Crystal; System; Theory; Remark; Arrhenius activation energy of the forward reaction (250 °C) [eV]; Log10 of the rate constant of the forward reaction in s⁻¹ (250 °C); Log10 of the forward rate per site in s⁻¹, ignoring the reverse reaction (250 °C)
bare ruthenium(10-10); "reaction C5H14NSi* → CH2* + C4H12NSi* at a full inhibitor layer of (dimethylamino)trimethylsilane (bound by SiMe3(NMe2) → SiC5H14N* + ½ H2; 2.2 per nm²), supercell area of 0.92 nm²"; transition-state theory on optB88-vdW//r2SCAN+rVV10; "r2SCAN+rVV10 missed its lab check on layers' densities and losses; its electronic state is in doubt; r2SCAN+rVV10's magnetism here may be an artefact; with estimated vibrations"; 0.27; 9.8; 9.8